Computed values

PBEsol ΔSCF on r2SCAN geometries run on zinc blende GaSb [F-43m, #216], Ga_Sb–V_Sb, charge -1, atom: Sb with 4 Ga at 2.65 to 2.68 Å, 4.3 Å from the defect (remark: such values missed their lab check, which had only other elements; one k-point can split like atoms by about 0.3 eV) finished: Sb 3d binding energy shift with respect to the pristine bulk = -0.28 eV